First-principles data

## a-InGaZnO4 cooled at a rate of 3 × 10¹² K/s, Zn atom (bonded to 4 O; 2.99 Å from the defect) at interstitial H (charge +1; as a hydroxyl; nearest metals Zn at 2.3 Å, Ga at 2.4 Å, In at 2.5 Å, In at 2.8 Å and Zn at 3.0 Å)
DFT (r2SCAN) results
remark: not checked against measurements; a learned potential made the glass; includes a lasting rearrangement of the glass; without the cell's charged background, about 0.2 eV higher per unit of positive charge; with the core hole its sign may differ
initial-state zinc 1s core-electron binding energy minus its mean value in the film without defects: -0.05 eV
initial-state ΔBE(Zn 1s) vs. the same atom without the defect: 0.09 eV